DFT results

LDA run on defect chalcopyrite CdGa2S4 (I-4) finished: calculated electronic band gap = 2.01 eV; vs measured: band gap = 3.4 eV (indirect, optical absorption)
ωB97X run on Rb2MgI4 (I4/mmm) finished: calculated electronic band gap = 8.03 eV
LDA run on MnS (I-4m2) finished: calculated electronic band gap = 0.76 eV
M06-SX run on Au3In (Pm-3m), cell parameters taken from Pd3In finished: calculated electronic band gap = 0.00 eV